According to PBEsol, tetragonal ordered W$_{0.8}$Mo$_{0.2}$ [I4/m] has a calculated band gap of 0.00 eV.

At the MACE-MPA-0 (machine-learned potential) level, Sr substituting for Ru in RuSn2 [I4/mcm] (1 in 8) shows a substitution energy of 1.17 eV.

At the r2SCAN+SOC level, Bi substituting for Sb (next to 1 Al and 3 In) in In5AlAs4Sb2 [P1] (1 in 4) (remark: doubtful: it includes the strain energy of another functional's geometry) shows a substitution energy of 0.55 eV.

According to PBEsol, the (100) face of orthorhombic ordered Cd$_{0.2}$Hg$_{0.8}$Te [Imm2] (4.6 Å film) has an electron affinity of 3.64 eV.

According to MACE-MPA-0 (machine-learned potential), the (100) face of orthorhombic LaO$_{3}$Y [Pnma] (9.1 Å film) has a surface energy of 0.94 J/m2.

At the PBEsol level, rhombohedral IrRu$_{4}$ [R$\bar{3}$m] shows a density of states within about 0.4 eV of the Fermi level of 0.981 states/eV per atom.

According to r2SCAN, cubic AgCl$_{6}$Fr$_{2}$Sc [Fm$\bar{3}$m] (remark: doubtful) has a mean electron mass of 6.10 m_e.

According to PET-MAD-S 1.6 (machine-learned potential), a neutral Ga-on-In antisite defect in rhombohedral AsGa$_{3}$InSb$_{3}$ [R3m] (32-atom cell, from the pure elements) has a defect formation energy of -0.17 eV.

At the PBEsol level, tetragonal Al$_{4}$FeRuTi$_{2}$ [P$\bar{4}$m2] shows an energy of mixing from TiRuAl2 and TiFeAl2 in the F-43m structure of 2.432 meV/atom.

According to PBEsol, a neutral missing As atom (site 3 of 3) in tetragonal As$_{4}$Ca$_{2}$CuPt$_{3}$ [P$\bar{4}$m2] (30-atom cell, from the pure elements) has a defect formation energy of 2.56 eV.

According to PBEsol, Ge substituting for In in BaAuZnIn [R3m] (1 in 8) has a density of states within about 0.4 eV of the Fermi level of 0.628 states/eV per atom.

At the r2SCAN level, a Mg substitutional on Na (next to 8 Na) in cubic ordered Na$_{0.625}$Li$_{0.375}$ [Im$\bar{3}$m] (1 in 20) (remark: doubtful) shows a substitution energy of 0.34 eV.

According to LDA, cubic F$_{3}$Sc [Pm$\bar{3}$m] (remark: doubtful) has a hole mass (harmonic mean over directions) of 3.335 m_e.

According to LDA, a sheet of Ga2SeS has an electron affinity of 3.94 eV.

At the PBEsol level, a (001) surface slab of AuPd$_{3}$Sn (about 9 Å thick (on the ordered crystal's own axes), with Sb for the outermost Sn) shows a mean distance to the nearest neighbour of 2.702 Å, a height between the outermost atoms of 7.143 Å and a distance from a replaced site to the nearest atom of the rest of the film of 2.695 Å.

According to HLE16, the (010) face of orthorhombic AlIn$_{2}$NP$_{2}$ [Imm2] (3.9 Å film) has an ionization energy of 5.86 eV.

At the SOGGA level, a (110) film of Ga2PAs (about 10 Å thick) shows an ionization energy of 4.76 eV.

At the PBEsol level, a vanadium substitutional on Zr in monoclinic HfOZr [P2$_{1}$/c] (1 in 8) shows a density of states within about 0.4 eV of the Fermi level of 0.429 states/eV per atom.

According to r2SCAN+rVV10+SOC, a Pb substitutional on In in rhombohedral BiInO$_{2}$ [R$\bar{3}$m] (1 in 7) (remark: doubtful) has a substitution energy of 2.34 eV.

According to r2SCAN, a Pd substitutional on Ni in rhombohedral Ca$_{4}$NiO$_{6}$ [R$\bar{3}$c] (1 in 4) has a lattice constant a of 9.140 Å, a lattice constant c of 11.10 Å, a mean distance from the doped site to its 6 nearest neighbours of 2.018 Å and a change in volume per atom of 1.305 %.

According to HSEsol, the (0001) face of hexagonal Ir$_{3}$Rh [P6$_{3}$/mmc] (6.6 Å film) (remark: doubtful) has a work function of 5.74 eV.

At the HSE06 level, the (100) surface of MgYAl4 [Immm] (11.2 Å film) (remark: doubtful: it includes the strain energy of another functional's geometry) shows a surface energy of 1.14 J/m2.

According to r2SCAN, Tl2Pd3Se4 [Fmmm] has a lattice constant a of 6.260 Å, a lattice constant b of 11.34 Å, a lattice constant c of 12.54 Å, a density of 7.795 g/cm³, a mean distance to the nearest neighbour of 2.682 Å and a shortest distance between two atoms of 2.467 Å.

At the MN15 level, rhombohedral Cr$_{2}$K$_{2}$O$_{8}$Pb [R$\bar{3}$m] shows a calculated widest gap near the Fermi level of 5.364 eV and a calculated gap between filled and empty levels of 5.364 eV.

At the HSE06 level, an Al substitutional on B in a sheet of BSe (1 in 32) shows an ionization energy of 6.11 eV.

At the r2SCAN+SOC level, Ti substituting for Sc in YSc2InN [P2/m] (1 in 12) shows a density of states within about 0.4 eV of the Fermi level of 0.517 states/eV per atom.

According to LDA, monoclinic Ga$_{2}$InPSb$_{2}$ [Cm] has a calculated band gap of 0.00 eV.

At the PBEsol level, hexagonal PdPt$_{2}$Sc$_{3}$Sn$_{3}$ [P$\bar{6}$2m] shows a volume of 19.0 Å³/atom.

According to HSE06, hexagonal NTi$_{2}$Zn [P6$_{3}$/mmc] has a density of states within about 0.4 eV of the Fermi level of 0.348 states/eV per atom.

At the PBEsol level, Nb2Co2In [P4/mbm] shows an energy of formation of -0.17 eV/atom.

At the mBEEF level, a neutral missing Bi atom in tetragonal BiGa$_{2}$Sn$_{2}$ [I4/mmm] (25-atom cell) shows a density of states within about 0.4 eV of the Fermi level of 0.488 states/eV per atom.

According to LDA, a Sn substitutional on P in hexagonal AlHPRb [P6$_{3}$mc] (1 in 18) has a net spin moment of the cell of 1 μB and a largest spin moment on one atom of 0.723 μB.